Task: estimate the transition-state theory on optB88-vdW//r²SCAN+rVV10 result for the reaction Hf(MeCp)2Me(OMe) → C14H19HfO* + H* (by C-H scission; Hf(MeCp)2Me(OMe) = methoxo(methyl)bis(methylcyclopentadienyl)hafnium) at a full inhibitor layer of (dimethylamino)trimethylsilane (bound by SiMe3(NMe2) → SiC5H14N* + ½ H2; 2.0 per nm²) on bare W(110) (1.48 nm² cell, gas at 10 Pa) (remark: not checked against measurements; assumes that the H is carried off; from a constrained structure, not a true saddle; the inhibitors move aside, over an unknown barrier; the top may be a constrained point on the way into the layer; with estimated vibrations).
Answer: lg(r$_{net}$ / s⁻¹) per site, competing pathways excluded, T = 150 °C -7.1, lg(r$_{net}$ / s⁻¹) per site, competing pathways excluded, T = 250 °C -6.5 and lg(r$_{net}$ / s⁻¹) per site, competing pathways excluded, T = 350 °C -6.2